DD-r2SCAN predicts that interstitial F adjacent to a Ca-for-Hf substitution ($\mathrm{F_{i}}$–$\mathrm{Ca_{Hf}}$) in monoclinic HfO$_2$ (P2$_1$/c) (net spin moment: 0 μB for charge -1, 1 μB for charge -2) (remark: the same atoms are lower as another defect; a lower electronic state was found; it has rearranged away from the named sites; one charge is never the lowest (negative U); the host also self-traps holes; such barriers missed their lab check, and real ones can be far lower) has a classical hole-capture energy barrier from the crossing of the configuration-coordinate curves, initial charge -2 of 0.00 eV.
rev-vdW-DF2 predicts that the band of the O-H stretch of weakly hydrogen-bonded OH bonded to Si (one mode per cell) at the reacting site after the step Y-O-H* + HfCl4 → Y-O-HfCl3* + HCl (earlier: YCp3 binds at O-H and loses Cp as CpH, then H2O replaces the grafted group's Cp with OH, releasing CpH (twice)) on α-cristobalite SiO$_2$(101) surface with 4.9 single silanol groups per nm² (cell area 1.6 nm²) (remark: not checked against measurements; one OH had gained or lost an atom beforehand, which the equation doesn't show; the product may have lower forms) has an out-of-plane IR intensity per cell of 130 km/mol.
PBE0-D3(BJ)/SMD//B3LYP-D4 gives the aqueous cleavage of the Si-Si bond of Si(OH)3-SiH2CH3 (a cluster model of carbon-doped silicon) by HF (microsolvated by 3 extra waters, 1 mol/L etchant, associative route) (remark: this method missed its lab check; the change with temperature is unreliable) a log10 of the per-bond transition state theory rate in s⁻¹ at 80 °C in 1 M etchant of -3.9.
RPBE//rev-vdW-DF2 predicts that Hf(NH2)Cp2 adsorbed on Hf/N-terminated HfN(100) (remark: the same calculation in rev-vdW-DF2 missed its lab check) has a formation energy ΔE$_f$ with respect to solid hafnium and gaseous CH$_4$, NH$_3$ and H$_2$ of 11.11 eV.
PBEsol predicts that the band of the antisymmetric Mo-O stretch of O bonded to Ir and Mo (one mode per cell) at the reacting site before the step MoO2Cl* → MoO2* + Cl* (earlier: MoO2Cl2 dissociates at its bond to Cl) on bare Ir(111) surface (cell area 1.0 nm²) (remark: not checked against measurements) has an out-of-plane IR intensity per cell of 0.0 km/mol.
LAK on r2SCAN geometries predicts that an O atom (bonded to 4 In at 2.13 to 2.31 Å) in amorphous In-Ga mixed oxide with a molar In-to-Ga ratio of 3:1 (defect-free, melt-quenched sample 5) (remark: such values missed their lab check; a learned potential made the glass) has a ¹⁷O C_Q of 1.93 MHz.
rev-vdW-DF2 gives Al(C$_2$H$_5$)$_3$ adsorbed on a RuAl(100) slab, Al-terminated and precovered with 2.5 EtCp per nm² (surface cell area 1.61 nm²) a net QTAIM charge on the adsorbate of -0.01 e, an adsorption-induced work function change of 0.51 eV and a highest-frequency harmonic mode of the adsorbate of 2981 1/cm.
HISS gives oxygen at an interstitial site near the junction of monoclinic-phase HfO$_2$(001) and amorphous SiO$_2$ (5.4 Å inside a-SiO$_2$ from interface 2, Si coordination number 2 (q = 0) and 2 (q = -2)) (remark: one site in one model; the defect moves or rebonds away from this site; not converged with the cell's size; the same calculation in HSE06 missed its lab check) a CTL (0/-2) relative to the m-HfO$_2$ VBM of 2.81 eV.
HSE06 predicts that a S-for-O substitution ($\mathrm{S_{O}}$) in ordered Hf$_{0.5}$Zr$_{0.5}$O$_2$ (Pc) (O site, CN = 2 Hf + 1 Zr, ⟨d⟩ = 2.11 Å, M = 0 μB (q = +2) and 1 μB (q = +1), metastable geometry for q = +1) (remark: one charge is never the lowest (negative U)) has a (+1/+2) level relative to the valence band maximum of 2.44 eV and a (+1/+2) level's depth below the conduction band minimum of 3.17 eV.
PBEsol at r2SCAN's lattice gives a Mn-for-Ga substitution adjacent to a F-for-N substitution ($\mathrm{Mn_{Ga}}$–$\mathrm{F_{N}}$) in GaN (charge +1, Cs symmetry, atom: the defect's F, with 3 Ga and 1 Mn as neighbours) an Einstein frequency along the stiffest axis (all other atoms fixed) of 242 1/cm.
r2SCAN predicts that a Ga atom (with a share of the trapped electrons; neighbours O at 1.85, 1.92 and 2.00 Å; nearest metal Ga at 2.46 Å; 3.93 Å from the defect) at interstitial H (charge -1; as a hydroxyl; nearest metals In at 2.5 Å, In at 2.5 Å, Ga at 2.5 Å, Ga at 2.6 Å and In at 2.6 Å) in amorphous In-Ga mixed oxide with a molar In-to-Ga ratio of 1:2 (remark: a learned potential made the glass; metals trap two of the electrons, and in HSE06 such forms are almost never as stable as charge +1) has a change in atomic-sphere s occupancy Δn$_s$ (same atom, with the defect minus without) of 0.14.
DD-PBE0 on HSE06 geometries gives F on C's site next to vanadium (V, which isn't a vacancy) on Si's site in 4H-SiC (P63mc) (4H polytype, charge 0, spin 1, on the hexagonal site of Si and the quasi-cubic site of C, about Cs symmetry, nucleus: Si with 4 C at 1.85 to 1.91 Å, 3.07 Å from the atom with the most spin, mean of 2 alike) (remark: the isotropic part lacks core polarization) an isotropic HFCC of ²⁹Si of -12.1 MHz and an anisotropic part b of the silicon-29 hyperfine interaction (where A∥ = a + 2b) of -0.83 MHz.